Calculated properties

Ce on Y's site in YAl3N4 (space group Cm) (an ordered alloy) was studied in r²SCAN with HSE06 band edges (remark: not checked against measurements), where its zero-phonon line for hole capture in charge state 0 equals 2.49 eV, its reorganisation energy λ for hole capture by a centre of charge 0 equals 0.47 eV, its average vibrational quantum for hole capture by a center of charge 0 equals 83 meV, its lower bound to the Huang-Rhys S factor for hole capture at a centre in charge state 0 equals 5.6, its classical NMP hole-capture barrier (initial charge state 0) equals 2.19 eV and its emission FWHM at 300 K for hole capture in charge state 0 equals 0.48 eV. A Nb-on-Ga substitution in luzonite-type Ga3AlAs4 (an ordered alloy) was studied in r²SCAN with HSE06 band edges, where its ZPL energy for electron capture by the +1 charge state equals 1.22 eV, its E_rel (e⁻ capture at q = +1) equals 0.10 eV and its free-to-bound emission linewidth at 300 K (electron capture in charge state +1) equals 0.17 eV. A Re-on-Ga substitution in cubic Ga3AlP4 (gallium aluminum phosphide) (space group P-43m) (an ordered alloy) was studied in DD-RSH-CAM, where its ZPL energy for electron capture by the +1 charge state equals 1.72 eV, its E_rel (e⁻ capture at q = +1) equals 0.09 eV, its PL band maximum ħω_max for radiative capture of a CBM electron in charge state +1 equals 1.63 eV and its free-to-bound emission linewidth at 300 K (electron capture in charge state +1) equals 0.16 eV. Within r²SCAN with HSE06 band edges + a polaron self-interaction correction, a Ca-on-Zr substitution in HZO (HfZrO4) (space group Cmmm) is found to have a ZPL energy for electron capture by the -1 charge state of 4.48 eV, an E_rel (e⁻ capture at q = -1) of 1.32 eV, a mean phonon energy ħω for electron capture at q = -1 of 50 meV, a lower limit of the Huang-Rhys parameter for electron capture at q = -1 of 26.4, a classical CC-diagram barrier to nonradiative electron trapping by a defect of charge -1 of 1.88 eV and a free-to-bound emission linewidth at 300 K (electron capture in charge state -1) of 0.70 eV.